gas-phase reaction ZnMeBr → ZnBr + Me
functional: PBE0-D3(BJ)
reactant Zn-C distance to the leaving group: 1.914 angstrom
total Mayer-Wiberg bond order to the leaving ligand: 0.65
k$_{rel}$ (relaxed force constant) of the bond undergoing dissociation: 238 N/m
QTAIM charge of the leaving ligand in the reactant: -0.32 e
vertical bond dissociation energy, electronic energy only: 344 kJ mol⁻¹

MoO(C$_{6}$H$_{6}$)(ads) on Mo(321)
functional: rev-vdW-DF2
remark: this method missed its lab check
ΔE$_{f}$ [Mo(s), CH$_{4}$(g), H$_{2}$O(g), H$_{2}$(g) reference]: 2.22 eV